DFT results

## Hf2Zr2S3Se5 in P1, Br substituting for Se (site 4 of 5), 1 in 10
r²SCAN+D3(BJ)-ATM results
remark: doubtful: it includes the strain energy of another functional's geometry
substitutional energy: -0.18 eV

## MgV2P2O10 in #12, Fe substitutional on vanadium, sublattice concentration 1/6
BEEF-vdW results
remark: doubtful: it includes the strain energy of another functional's geometry
substitutional energy: 4.23 eV

## LaInF6 in Fm-3m, Cl substituting for F, 1 in 24
SevenNet-l3i5+D3(BJ) (machine-learned potential) results
substitutional energy: 2.00 eV

## In5Ga3P5Sb3 in #1, Cd substitutional on Ga (site 2 of 3), sublattice concentration 1/6
HSE06 results
remark: doubtful: it includes the strain energy of another functional's geometry
substitutional energy: 1.22 eV